Task: estimate the PBEsol ΔSCF on r²SCAN+rVV10 geometries result for a surface Ru atom (bonded to O and 9 Ru, and to O of the adsorbate; 1.1 Å below the adsorbate-free surface's top heavy atom; one of 4 alike) beside reacted O3 (split into O (on Ru) and O2 (on Ru)) on Ru(0001)-(2×2) with 0.25 ML of O in hcp sites (coverage 0.99 per nm²) (remark: other products may be lower).
Answer: Ru 3d5/2 binding energy (referenced to the Fermi level, calibrated to one measured line) 280.27 eV and ΔBE(Ru 3d5/2) vs. the substrate peak 0.28 eV